First-principles data

4H-carborundum (P63mc), substitutional boron on the silicon site neighboring substitutional chlorine on the carbon site, 4H polytype, charge +2, Cs symmetry / r2SCAN meta-GGA / average distance between the defect B atom and 3 neighboring C atoms: 1.645 angstrom / total spin magnetic moment: 0 μ_B
C (Fd-3m), Al on C's site next to B on C's site, charge 0, C3v symmetry / PBEsol at r2SCAN's lattice / average distance between the defect B atom and 3 neighboring C atoms: 1.523 angstrom